DFT results

orthorhombic ZrSnO4 (zirconium tin oxide) in Pmm2 / r2SCAN50 (remark: doubtful: it includes the strain energy of another functional's geometry) / relative energy E_rel (reference: I41md ordering) -9.996 meV/atom